c-C(CH2CH3)CH2CH2CHCH/Ru(0001)
functional: r2SCAN+rVV10//rev-vdW-DF2
remark: the same calculation in rev-vdW-DF2 missed its lab check
formation energy (against CH4(g) and H2(g)): 4.89 eV

Mo(321) with adsorbed BHI
functional: rev-vdW-DF2
remark: this method missed its lab check
formation energy (against BH3(g), HI(g) and H2(g)): -3.19 eV